[TASK] near-interface oxygen vacancy in a-HfO2/a-SiO2, structural model 2, at a depth of 1.0 Å in amorphous HfO2 from interface 1 (remark: one site in one model; a lower structure may be missing; the same calculation in HSE06 missed its lab check): transition level above valence band of amorphous HfO2 (+2/+1) = 3.40 eV
[TASK] O vacancy in the vicinity of the a-Al2O3/a-HfO2 interface, distance to interface 1 = 1.9 Å, in a-Al2O3, Al coordination number 3 (remark: one site in one model; not converged with the cell's size; a lower structure may be missing; the same calculation in HSE06 missed its lab check): transition level above valence band of amorphous HfO2 (+2/0) = 3.56 eV